Computed values

Te5S [C2], temperature: 300, bands: hse06, carriers: holes, doping: 19 by AMSET without the carriers' screening of phonons (r2SCAN's bands fitted to HSE06's, with spin-orbit coupling) -> polar optical phonon (POP) fraction of intrinsic hole scattering at 300 K 66 %, polar optical phonon scattering rate of holes in the pure crystal at 300 K 21.5 per ps, S (AMSET, p = 10¹⁹ cm⁻³, T = 300 K) 252 μV K⁻¹
trigonal LiZn$_3$ [#164] by r²SCAN -> shear elastic modulus 41 GPa, elastic modulus (E) 102 GPa
TaW3 [Fm-3m] by r2SCAN, from the Fermi surface -> average plasma frequency ω$_p$ 6.95 eV
Ti2O3 [Pbcn] by r2SCAN+U -> max. atomic moment 0.68 Bohr magnetons, saturation magnetization 0.00 T, energy by which FM order is favored over the best competing order -12 meV per magnetic atom
Ba6ThO8 [Fm-3m] by HSE -> theoretical E$_g$ 4.09 eV
rhombohedral SbTe [#166] by r2SCAN+D4 -> bulk modulus B 58 GPa
Hf3TaBe4Ge4 [P-3m1] by r²SCAN -> bulk modulus B 152 GPa
orthorhombic SrLaRh$_2$O$_6$ [#31] by r²SCAN -> V/N 12.3 Å³ per atom
orthorhombic Rb$_2$AgAu$_2$ [#71] by r2SCAN+rVV10, from the optical spectrum -> plasma frequency of the conduction electrons 4.24 eV
(001)-oriented tetragonal CuAl$_2$AsSe$_2$ surface [#119] by r²SCAN (remark: may be polar) -> surface energy σ 1.25 J m⁻²
rhombohedral Ba$_3$MnO$_4$(PO$_4$) [#160] by HSE -> max. atomic moment 1.51 Bohr magnetons, saturation magnetization 0.00 T, energy by which FM order is favored over the best competing order -1 meV per magnetic atom
NiCu2Al6 [I4/mmm] by r²SCAN -> r2SCAN electron-phonon resistivity at 300 K in the lowest-resistivity direction 4.70 μΩ-cm, ratio of the largest to the smallest principal resistivity calculated with r2SCAN 1.12, r2SCAN electron-phonon resistivity at 77 K in the Ziman approximation 0.46 μΩ-cm, temperature coefficient of the phonon-limited resistivity at 300 K in r2SCAN 0.401 % per K, τ$_{Drude}$ (300 K, r2SCAN) 16.0 fs, ħω_p (r²SCAN) 7.92 eV
PdZnAs [F-43m] by isotropic Eliashberg theory in PBEsol -> T$_c$ (isotropic Migdal–Eliashberg) 4.7 K
rhombohedral GaAlSe$_3$ [#160] by r2SCAN+rVV10 -> E$_f$ -0.83 eV per atom
HgGa2Si4Se2 [P63/mmc] by TASK -> theoretical offset of the lowest direct gap above the band gap from the TASK meta-GGA 0.28 eV
tetragonal Be$_4$Si$_3$P$_2$Se$_3$ [#115] by r²SCAN -> E$_f$ -0.60 eV per atom
tetragonal HfZrRu$_2$Te$_2$ [#115] by r²SCAN -> bulk modulus B 154 GPa
tetragonal HfTaW$_2$C [#123] by GGA-PBEsol -> mass density 16.26 g/cm3, E$_{hull}$ (compound itself excluded from the hull) 155 meV atom⁻¹, density of states at the Fermi energy 0.36 per eV per atom
monoclinic Cd$_2$Si$_2$AsP$_3$ [#5] by phonons at Γ and the response to a field (r2SCAN) -> ε$_{static}$ as supplied to AMSET 12.5, effective phonon energy for polar optical scattering 35 meV
monoclinic SiOF$_6$ [#8] by HSE -> theoretical direct gap E$_g$^dir 6.17 eV
hexagonal KAl$_{11}$O$_{17}$ [#194] by r²SCAN (remark: without LO-TO splitting) -> top zone-centre optical mode 1083 cm⁻¹
rhombohedral Ta$_4$C$_3$S$_2$ [#160] by r²SCAN -> magnetic moment per atom 0.00 μB/atom
cubic Hf$_3$Ni$_3$Sb$_4$ [#220] by r²SCAN -> shear elastic modulus 71 GPa, elastic modulus (E) 181 GPa
cubic NiRuAl$_2$ [#225] by r²SCAN -> E$_f$ -0.73 eV per atom